Calculated properties

crystal, symmetry, case, theory, result
HfPdRuGa, "F-43m, #216", -, r2SCAN, computed VBM–CBM gap 0.0 eV
Cd5Be3S7Te, "Cm, #8", "uniaxial ε_[010] = -3%, ε⊥ = 0", r2SCAN, average electron effective mass 0.23 mₑ
Ag5PdAl9, "R3, #146", under biaxial strain of +3.6% in the (10-10) plane, PET-OMat-S (machine-learned potential), total energy per atom referenced to zero strain 16.66 meV per atom; average of the two in-plane principal stresses (tension taken as positive) 3.904 GPa
Ti4CdSiC2, "P-6m2, #187", -, HISS, computed VBM–CBM gap 0.0 eV